Simulation summary

the pre-reaction complex of the gas-phase protolysis ScBr3 + H2O2 → Sc(OOH)Br2 + HBr (singlet) was studied in ωB97M-V//ωB97X-D3(BJ) (remark: not checked against measurements), where its ΔH_298 with respect to the isolated reactants equals -115.2 kJ/mol.
the encounter complex for gas-phase conversion of ScBr3 and SiH2Cl2 into ScHBr2 and SiHBrCl2 by ligand exchange (singlet) was studied in ωB97M-V//ωB97X-D3(BJ) (remark: not checked against measurements), where its ΔH_298 with respect to the isolated reactants equals -67.8 kJ/mol.
Within r²SCAN-D4//ωB97X-D3(BJ), the encounter complex for gas-phase conversion of WHF5 and AlH3 into WH2F4 and AlH2F by ligand exchange (singlet) (remark: not checked against measurements) is found to have a ΔH_298 with respect to the isolated reactants of -110.1 kJ/mol.
the reactant complex of the gas-phase reaction HfCp2Cl2 + SiH(OSiH3)3 → HfHCpCl2 + Si(OSiH3)3(cyclo[CHCHCHCHCH]) (singlet; second reactant: a molecular model of a hydride; surface modeled: silica) was studied in ωB97M-V//ωB97X-D3(BJ) (remark: not checked against measurements), where its ΔH_298 with respect to the isolated reactants equals -29.9 kJ/mol.
Within PW6B95-D3(BJ)//ωB97X-D3(BJ), the Al(C2H5)3·CH3C(O)OH adduct preceding gas-phase protolysis to Al(CH3C(O)O)(C2H5)2 and C2H6 (singlet) (remark: not checked against measurements) is found to have a ΔH_298 with respect to the isolated reactants of -90.3 kJ/mol.
Within PW6B95-D3(BJ)//ωB97X-D3(BJ), the reactant complex of the gas-phase protolysis Ta(N(CH3)2)5 + CH3OH → Ta(N(CH3)2)4(CH3O) + HN(CH3)2 (singlet) (remark: not checked against measurements) is found to have a ΔH_298 with respect to the isolated reactants of -34.1 kJ/mol.
the pre-reaction complex of the gas-phase protolysis WBr5 + HCOOH → W(HCOO)Br4 + HBr (doublet) was studied in r²SCAN-D4//ωB97X-D3(BJ) (remark: not checked against measurements; strong spin-orbit coupling is left out), where its ΔH_298 with respect to the isolated reactants equals -75.5 kJ/mol.
Within PBE0-D3(BJ)//ωB97X-D3(BJ), the HfF4·CH3CH(CH3)OH adduct preceding gas-phase protolysis to Hf(CH3CH(CH3)O)F3 and HF (singlet) (remark: not checked against measurements) is found to have a ΔH_298 with respect to the isolated reactants of -88.4 kJ/mol.
the reactant complex for gas-phase abstraction from Hf(CH3O)4 by atomic bromine to give Hf(CH3O)3(HCHO) and HBr (doublet) was studied in PW6B95-D3(BJ)//ωB97X-D3(BJ) (remark: not checked against measurements), where its ΔH_298 with respect to the isolated reactants equals -39.2 kJ/mol.
Within r²SCAN-D4//ωB97X-D3(BJ), an intermediate of the gas-phase protolysis Ru(CH3)Cp(CO)2 + CH3OH → Ru(CH3O)Cp(CO)2 + CH4 (singlet, in which the incoming O or N is bound to a CO's carbon) (remark: not checked against measurements) is found to have a ΔH_298 with respect to the isolated reactants of 44.7 kJ/mol.
Within r²SCAN-D4//ωB97X-D3(BJ), the reactant complex of the gas-phase abstraction Mo(PhEt)2 + CH3 → Mo(cyclo[C(CH2CH2)CHCHCHCHCH])(PhEt) + CH4 (doublet; PhEt: ethylbenzene) (remark: not checked against measurements) is found to have a ΔH_298 with respect to the isolated reactants of -4.1 kJ/mol.
the Ga(C2H5)2(CH3)···Zn(C2H5)(CH3) product complex formed by gas-phase ligand exchange between Ga(C2H5)(CH3)2 and Zn(C2H5)2 (singlet) was studied in ωB97M-V//ωB97X-D3(BJ) (remark: not checked against measurements), where its ΔH_298 with respect to the isolated reactants equals -34.9 kJ/mol.
the product complex of the gas-phase ligand exchange Hf(N(CH3)2)4 + AlI3 → Hf(N(CH3)2)3I + Al(N(CH3)2)I2 (singlet) was studied in PW6B95-D3(BJ)//ωB97X-D3(BJ) (remark: not checked against measurements), where its ΔH_298 with respect to the isolated reactants equals -274.4 kJ/mol.
Within PW6B95-D3(BJ)//ωB97X-D3(BJ), the reactant-side complex (gas-phase ligand exchange, RhF6 + SiH3N(CH3)2 → Rh(N(CH3)2)F5 + SiH3F) (quartet) (remark: not checked against measurements) is found to have a ΔH_298 with respect to the isolated reactants of -251.7 kJ/mol.
the reactant complex of the gas-phase reaction Mo(MeCp)(CO)2(NO) + SiH(OSiH3)3 → MoH(CO)2(NO) + Si(OSiH3)3(cyclo[C(CH3)CHCHCHCH]) (singlet; second reactant: a molecular model of a hydride; surface modeled: silica) was studied in ωB97M-V//ωB97X-D3(BJ) (remark: not checked against measurements), where its ΔH_298 with respect to the isolated reactants equals -26.2 kJ/mol.
an intermediate in the gas-phase exchange of ligands between TiHF3 and AlH3 to give TiH2F2 and AlH2F (singlet, with both the old and the new bonds) was studied in r²SCAN-D4//ωB97X-D3(BJ) (remark: not checked against measurements), where its ΔH_298 with respect to the isolated reactants equals -114.5 kJ/mol.
the pre-reaction complex of the gas-phase protolysis RhCl3 + H2O2 → Rh(OOH)Cl2 + HCl (singlet) was studied in PBE0-D3(BJ)//ωB97X-D3(BJ) (remark: not checked against measurements; a ground state's spin is unsure), where its ΔH_298 with respect to the isolated reactants equals -94.8 kJ/mol.
Within ωB97M-V//ωB97X-D3(BJ), an intermediate in the gas-phase exchange of ligands between B(CH2CH3)(CH3)2 and Zn(C2H5)2 to give B(CH2CH3)2(CH3) and Zn(C2H5)(CH3) (singlet, with both the old and the new bonds) (remark: not checked against measurements) is found to have a ΔH_298 with respect to the isolated reactants of -0.1 kJ/mol.
Within r²SCAN-D4//ωB97X-D3(BJ), the product complex formed when Ti(CH3CH(CH3)O)4 is protonolyzed by HCl in the gas phase to Ti(CH3CH(CH3)O)3Cl and CH3CH(CH3)OH (singlet) (remark: not checked against measurements) is found to have a ΔH_298 with respect to the isolated reactants of -78.8 kJ/mol.
the reactant complex of the gas-phase oxidative addition Ir(C2H4)Cp + HBr → IrH(C2H4)CpBr (singlet) was studied in r²SCAN-D4//ωB97X-D3(BJ) (remark: not checked against measurements), where its ΔH_298 with respect to the isolated reactants equals -58.9 kJ/mol.
Within PBE0-D3(BJ)//ωB97X-D3(BJ), the product complex of the gas-phase ligand exchange Al(CH3)2Cl + BBr3 → Al(CH3)BrCl + BBr2CH3 (singlet) (remark: not checked against measurements) is found to have a ΔH_298 with respect to the isolated reactants of -157.8 kJ/mol.
Within r²SCAN-D4//ωB97X-D3(BJ), the reactant complex of the gas-phase ligand exchange ScBr3 + In(CH3)3 → Sc(CH3)Br2 + In(CH3)2Br (singlet) (remark: not checked against measurements) is found to have a ΔH_298 with respect to the isolated reactants of -91.7 kJ/mol.
the reactant complex of the gas-phase protolysis RhF6 + HCOOH → Rh(HCOO)F5 + HF (quartet) was studied in PBE0-D3(BJ)//ωB97X-D3(BJ) (remark: not checked against measurements), where its ΔH_298 with respect to the isolated reactants equals -70.2 kJ/mol.
Within PW6B95-D3(BJ)//ωB97X-D3(BJ), the reactant complex of the gas-phase oxidative addition MoHCp(CO)2 + Si2H6 → MoH(SiH3)2Cp(CO)2 (singlet) (remark: not checked against measurements) is found to have a ΔH_298 with respect to the isolated reactants of -144.0 kJ/mol.
Within ωB97M-V//ωB97X-D3(BJ), an intermediate of the gas-phase ligand exchange Mo(CH2CHCH2)Cp(CO)2 + AlI3 → MoCpI(CO)2 + Al(CH2CHCH2)I2 (singlet, with both the old and the new bonds) (remark: not checked against measurements) is found to have a ΔH_298 with respect to the isolated reactants of -43.4 kJ/mol.
Within ωB97M-V//ωB97X-D3(BJ), the encounter complex for gas-phase conversion of ScCl3 and SiF4 into ScCl2F and SiClF3 by ligand exchange (singlet) (remark: not checked against measurements) is found to have a ΔH_298 with respect to the isolated reactants of -51.0 kJ/mol.
the Zr(CH3)2Cl2···Al(CH3)2Cl product complex formed by gas-phase ligand exchange between Zr(CH3)Cl3 and Al(CH3)3 (singlet) was studied in r²SCAN-D4//ωB97X-D3(BJ) (remark: not checked against measurements), where its ΔH_298 with respect to the isolated reactants equals -59.1 kJ/mol.
Within r²SCAN-D4//ωB97X-D3(BJ), the reactant complex of the gas-phase ligand exchange Ru(CH3)Cp(CO)2 + Al(CH3)3 → Ru(CH3)2(CO)2 + Al(CH3)2Cp (singlet) (remark: not checked against measurements) is found to have a ΔH_298 with respect to the isolated reactants of -27.4 kJ/mol.
the reactant complex of the gas-phase protolysis Sn(CH3)2(OH)2 + H2O → Sn(CH3)(OH)3 + CH4 (singlet) was studied in r²SCAN-D4//ωB97X-D3(BJ) (remark: not checked against measurements), where its ΔH_298 with respect to the isolated reactants equals -35.1 kJ/mol.
the reactant complex of the gas-phase ligand exchange BCl3 + Si(CH3)3(N(CH3)2) → BCl2N(CH3)2 + SiCl(CH3)3 (singlet) was studied in ωB97M-V//ωB97X-D3(BJ) (remark: not checked against measurements), where its ΔH_298 with respect to the isolated reactants equals -112.9 kJ/mol.
the post-abstraction complex for RhH(PF3)4 + CH3 → Rh(PF3)4 + CH4 (gas phase) (doublet) was studied in PW6B95-D3(BJ)//ωB97X-D3(BJ) (remark: not checked against measurements), where its ΔH_298 with respect to the isolated reactants equals -139.8 kJ/mol.
Within r²SCAN-D4//ωB97X-D3(BJ), the pre-reaction complex of the gas-phase protolysis Ta(CH3)2(OH)Cl2 + H2O → Ta(CH3)(OH)2Cl2 + CH4 (singlet) (remark: not checked against measurements) is found to have a ΔH_298 with respect to the isolated reactants of -25.4 kJ/mol.